zincblende magnesium selenide, +3% (001) biaxial strain, out-of-plane dimension fixed | HSE06 | calculated band-gap energy 3.29 eV [lab value: unstrained MgSe (zincblende, F-43m): band gap 4.0 eV]
BaNiSn₃ (I4mm), (001) plane strained biaxially by -1% | r²SCAN+SOC | D(E) averaged from about 0.2 eV below to about 0.2 eV above E_F 0.339 states/eV per atom | strain energy E_s 1.888 meV atom⁻¹ | mean in-plane stress σ_∥ (positive = tensile) -1.256 GPa
CGe₂Pb₃Si₂ (Cm) | HLE17 | D(E) averaged from about 0.4 eV below to about 0.4 eV above E_F 0.156 states/eV per atom
ordered PbS₀.₅Se₀.₂₅Te₀.₂₅ (I-4m2) | HISS | electron effective mass 0.17 m0
Ag₅Sn (R32) | PBEsol | (ρλ)_ab 12.49 10⁻¹⁶ Ω m² | c-axis resistivity–mean free path product 13.49 10⁻¹⁶ Ω m² | Voigt-Reuss-Hill Poisson ratio ν_VRH 0.384 | polycrystalline P-wave velocity 3.734 km s⁻¹ | speed of sound (shear waves, polycrystal) 1.619 km s⁻¹ | θ_D^el 209.4 K
Sc₂ZnGeO₆ (R3) | HSE06 | minimum optical phonon frequency ω_min at the Γ point (imaginary modes negative) 91.33 1/cm
Fe2Co3Ni (P4mm) | EAM (force field) | V/N 11.3 Å^3/atom
Sr2CaInO (P4/mmm) | WC | calculated band-gap energy 0.00 eV
RbK₂I₃ (P-3m1) | PET-OMat-S (machine-learned potential) | bulk modulus K 10 GPa
LiCu₃SSe (P3m1) | r²SCAN | E_form -0.38 eV per atom
Co₆Zn₃Si₂Ge (Cmmm), (001) plane strained biaxially by +1% | HSE12 | D(E) averaged from about 0.4 eV below to about 0.4 eV above E_F 0.282 states/eV per atom | strain energy E_s 2.416 meV atom⁻¹ | mean in-plane stress σ_∥ (positive = tensile) 3.432 GPa
MgLuAlO4 (Imma), +1% uniaxial strain along [010] | HSE06+BSE | refractive index at 589 nm including excitonic effects 1.907
TiNbAl₄ (F-43m) | PBEsol | V/N 15.6 Å^3/atom
ordered LaMg₀.₅Cd₀.₅ (P4/mmm) | r²SCAN | V/N 30.8 Å^3/atom
barium calcium tantalate (P-3m1) | r²SCAN+D3(BJ) | average electronic part of the relative permittivity 4.221 | mean long-wavelength refractive index 2.054 | double refraction (n_e − n_o) -0.030
CaRh₂TlPb (I4mm), 5 GPa | r²SCAN | minimum optical phonon frequency ω_min at the Γ point (imaginary modes negative) 45.47 1/cm